Simulation summary

Q: What does HSE06 give for Nb on Hf's site next to Y on Hf's site in monoclinic HfO2 (space group P21/c) (charge +1, spin 1/2, about C1 symmetry, nucleus: O with 3 Hf at 2.06 to 2.17 Å, 2.62 Å from the atom with the most spin)?
A: The principal component of A(¹⁷O) with the smallest absolute value is -0.12 MHz, the ¹⁷O HFC principal value A$_{ii}$ (second largest in magnitude) is -0.24 MHz, the ¹⁷O A-tensor eigenvalue of largest magnitude is -45.8 MHz and the core spin-polarisation contribution to A$_{iso}$(¹⁷O) is 12.9 MHz.

Task: estimate the HSE06 result for the Hf$_\text{Al}$–Vac$_\text{Al}$ pair in θ-Al$_2$O$_3$ (charge 0, spin 1, on the Al site with 4 O at a mean 1.77 Å and the Al site with 4 O at a mean 1.77 Å, about Cs symmetry, nucleus: O with 3 Al at 1.76 to 1.88 Å, 2.67 Å from the atom with the most spin, mean of 2 alike) (remark: the ground state is unsure).
Answer: principal component of A(¹⁷O) with the smallest absolute value 1.24 MHz, ¹⁷O HFC principal value A$_{ii}$ (second largest in magnitude) 1.30 MHz, ¹⁷O A-tensor eigenvalue of largest magnitude -5.16 MHz and core spin-polarisation contribution to A$_{iso}$(¹⁷O) 1.64 MHz

Q: What does HSE06 give for a vanadium substitutional on zirconium in m-ZrO$_2$ (charge -2, spin 3/2, about C1 symmetry, nucleus: O with 3 Zr at 2.10 to 2.23 Å and 1 V at 2.26 Å, 2.26 Å from the atom with the most spin)?
A: The principal component of A(¹⁷O) with the smallest absolute value is -0.38 MHz, the ¹⁷O HFC principal value A$_{ii}$ (second largest in magnitude) is -2.03 MHz, the ¹⁷O A-tensor eigenvalue of largest magnitude is -2.22 MHz and the core spin-polarisation contribution to A$_{iso}$(¹⁷O) is 0.24 MHz.